Calculated properties

At the r²SCAN level, TaMoN (I-4m2, #119) (remark: doubtful) shows a mean density of states in a window of roughly ±0.2 eV centred on EF of 0.239 states/eV per atom.
According to PBE, FePtNi6 (P4/mmm) has a mean density of states in a window of roughly ±0.2 eV centred on EF of 1.192 states/eV per atom, a spin polarization near EF of -65.04 % and a highest spin moment of any atom of 2.840 μB.
At the PBEsol level, Ti2CSn MAX phase (P6_3/mmc, #194) (+0.75% shear deformation between [11-20] and [1-100]) (remark: doubtful: the k-mesh, or the interpolation on it, may be too coarse) shows a mean density of states in a window of roughly ±0.2 eV centred on EF of 0.471 states/eV per atom.
According to LDA, La2NP (R-3m) (remark: doubtful) has a mean density of states in a window of roughly ±0.2 eV centred on EF of 0.130 states/eV per atom.
At the revPBE level, TaW (P2/m, #10) shows a mean density of states in a window of roughly ±0.2 eV centred on EF of 0.773 states/eV per atom.
In the lab, Co (hexagonal, P63/mmc) shows a Young's modulus of 209 GPa. In the lab, Co (phase not stated) shows an ordered moment of 1.71 μB (for Co, spin moment, 3d plus 4s, neutron diffraction). In the lab, Co (ε, hexagonal, P63/mmc) shows a shear modulus of 76 GPa. At the PBEsol level, Co (Fd-3m) shows a mean density of states in a window of roughly ±0.2 eV centred on EF of 1.211 states/eV per atom, a spin polarization near EF of -70.79 %, a modulus of rigidity (Hill average) of 92.22 GPa, a modulus of elasticity (Hill average) of 243.0 GPa, a highest spin moment of any atom of 1.763 μB and a structural energy difference ΔE relative to the hcp phase of 227.9 meV per atom.
At the revPBE level, Cr3Si (Fm-3m, #225) (+3% equibiaxial strain in (110), other strain components zero) (remark: doubtful) shows a mean density of states in a window of roughly ±0.2 eV centred on EF of 0.651 states/eV per atom, an average electron speed at the Fermi level of 2.337 10⁵ m/s, a spin polarization near EF of -79.46 % and a highest spin moment of any atom of 1.536 μB.
According to PBEsol, KNa3In2Al2 (P-4m2) (+1% uniaxial strain along [110], other dimensions held) has a mean density of states in a window of roughly ±0.2 eV centred on EF of 0.203 states/eV per atom, an E(ε) − E(0) of 0.213 meV per atom and a σ (uniaxial, tension positive) of 0.436 GPa.
According to PBEsol, Ru7Ir3 (P3m1, #156) has a mean density of states in a window of roughly ±0.2 eV centred on EF of 0.795 states/eV per atom.
At the revPBE level, a free-standing 2D crystal of CuGeO2 (remark: doubtful) shows a mean density of states in a window of roughly ±0.2 eV centred on EF of 0.234 states/eV per atom.
At the PBE level, PbSi3C2Ge2 (Cmm2, #35) (uniaxial ε_[001] = -3%, ε⊥ = 0) shows a mean density of states in a window of roughly ±0.2 eV centred on EF of 0.308 states/eV per atom, an E(ε) − E(0) of 5.989 meV per atom and a σ (uniaxial, tension positive) of -3.783 GPa.
At the PBE level, MgAl (R-3m, #166) shows a mean density of states in a window of roughly ±0.2 eV centred on EF of 0.389 states/eV per atom and an average electron speed at the Fermi level of 12.54 10⁵ m/s.
At the r²SCAN level, fcc Au (+4.5% equibiaxial strain in (001), other strain components zero) shows a mean density of states in a window of roughly ±0.2 eV centred on EF of 0.287 states/eV per atom and an average electron speed at the Fermi level of 13.94 10⁵ m/s.
According to WC, alpha-ThSi2-type LaSi2 (+6.75% shear deformation between [110] and [001]) has a mean density of states in a window of roughly ±0.2 eV centred on EF of 0.476 states/eV per atom.
At the LDA level, ZrWSi2 (Pmmm, #47) (at 9 gigapascals) shows a mean density of states in a window of roughly ±0.2 eV centred on EF of 0.546 states/eV per atom and an average electron speed at the Fermi level of 5.539 10⁵ m/s.
At the LDA level, MnCoS2 (R-3m, #166) ([0001] axis strained uniaxially by +1%) shows a mean density of states in a window of roughly ±0.2 eV centred on EF of 0.792 states/eV per atom, an average electron speed at the Fermi level of 2.886 10⁵ m/s, a spin polarization near EF of -46.01 % and a highest spin moment of any atom of 3.656 μB.
According to r²SCAN, HfZr2CN2 (Immm, #71) has a mean density of states in a window of roughly ±0.2 eV centred on EF of 0.259 states/eV per atom.
According to PBE, ordered KBa1.5Sr1.5 (R3m, #160) has a mean density of states in a window of roughly ±0.2 eV centred on EF of 1.414 states/eV per atom.
According to WC, Sr2RuTaO6 (P4/mmm) has a mean density of states in a window of roughly ±0.2 eV centred on EF of 0.288 states/eV per atom, a spin polarization near EF of -25.82 % and a highest spin moment of any atom of 0.730 μB.
At the PBEsol level, NaMoO2 (R-3m) (+1.2% biaxial strain in the (0001) plane) shows a mean density of states in a window of roughly ±0.2 eV centred on EF of 0.282 states/eV per atom, an average electron speed at the Fermi level of 6.158 10⁵ m/s, an E(ε) − E(0) of 3.148 meV per atom and a mean in-plane stress (negative in compression) of 4.316 GPa.
At the PBEsol level, B2 MgLi (Pm-3m, #221) shows a mean density of states in a window of roughly ±0.2 eV centred on EF of 0.416 states/eV per atom, an average electron speed at the Fermi level of 9.184 10⁵ m/s, a modulus of rigidity (Hill average) of 17.14 GPa, a modulus of elasticity (Hill average) of 42.31 GPa, a C11 of 36.65 GPa and a C12 of 21.46 GPa.
According to WC, MgZnSe2 (P4/mmm) (+4.5% shear strain between [110] and [001]) (remark: doubtful) has a mean density of states in a window of roughly ±0.2 eV centred on EF of 0.148 states/eV per atom.
According to r2SCAN+rVV10, Hf2SnSe4Te2 (P3m1) has a mean density of states in a window of roughly ±0.2 eV centred on EF of 0.121 states/eV per atom.
At the LDA level, CSi3 (P3m1, #156) shows a mean density of states in a window of roughly ±0.2 eV centred on EF of 0.239 states/eV per atom and an average electron speed at the Fermi level of 5.571 10⁵ m/s.
At the PBEsol level, HfMoN2 (P-6m2, #187) shows a mean density of states in a window of roughly ±0.2 eV centred on EF of 0.443 states/eV per atom and an average electron speed at the Fermi level of 4.875 10⁵ m/s.
According to PBE, CrW3C2N2 (Fmm2) has a mean density of states in a window of roughly ±0.2 eV centred on EF of 0.394 states/eV per atom.
According to PBEsol, ordered Sn0.1Si0.4Ge0.5 (R3m, #160) has a mean density of states in a window of roughly ±0.2 eV centred on EF of 0.070 states/eV per atom.
According to PBEsol, Ce2NAs (P3m1) (on the lattice of Y2NAs) (remark: doubtful) has a mean density of states in a window of roughly ±0.2 eV centred on EF of 1.980 states/eV per atom.
At the LDA level, GeSi3C3Sn (P3m1, #156) (ε_biax = -1.2% in the (11-20) plane) shows a mean density of states in a window of roughly ±0.2 eV centred on EF of 0.136 states/eV per atom, an E(ε) − E(0) of 4.243 meV per atom and a mean in-plane stress (negative in compression) of -4.075 GPa.
At the LDA (VWN) level, Ni4PdCuSn2 (R-3m) shows a mean density of states in a window of roughly ±0.2 eV centred on EF of 0.549 states/eV per atom.
According to r²SCAN, Ru2PtIrSi4 (Pm) has a mean density of states in a window of roughly ±0.2 eV centred on EF of 0.222 states/eV per atom.
According to LDA, Na3Bi2 (C2/c, #15) ([100] axis strained uniaxially by +1.2%) (remark: doubtful) has a mean density of states in a window of roughly ±0.2 eV centred on EF of 0.280 states/eV per atom.